Computed values

When Ag₃RhHfO₅ [P-31m] is calculated with r²SCAN, the density is 8.10 g/cm^3, the ΔE vs. competing phases is 51 meV/atom and the crystal binding energy relative to isolated atoms is 4.89 eV atom⁻¹.
We ran r2SCAN+DMFT at 600 K with a fixed double counting on TiFe₂ZnC₂ [P6₃/mmc] (double counting: fixed, bands: r2scan, kelvin: 600) and found that its minimum of the magnetic-ion character at the VBM and at the CBM (DMFT, 0 if gapless or if the gap is set by a wide band) is 0.00 %.
When NiV₂O₆ [P2₁/c] is calculated with r2SCAN+U (remark: the magnetic order is undecided), the net magnetic moment μ is 0.22 μB/atom.
When Ni₃InIO₈ [P-1] is calculated with r2SCAN+U, the ΔE_f is -0.81 eV atom⁻¹.